Formula & Space group & Case & Functional & Remark & Change in relaxed cleavage energy per palladium atom (energy of segregation from the crystal to the cleaved surface, negative means embrittlement) [eV] & Relative change in relaxed cleavage energy compared with the pristine crystal [%] & Relaxed work of separation W$_{sep}$ (both surfaces combined) [J/m2] \\
\hline
MoSi$_{2}$ & I4/mmm, no. 139 & cleavage along a (001) plane doped with Pd at Mo sites, C11b-type structure, Pd coverage 2.44 nm⁻² (1 per 4 in-plane primitive cells), neutral supercell, cut across a 1.33 Å interplanar gap, both faces Si-terminated & r²SCAN+rVV10 on r²SCAN geometries & not checked against measurements; may depend on the slab's thickness & -2.02 & -14.4 & 4.69 \\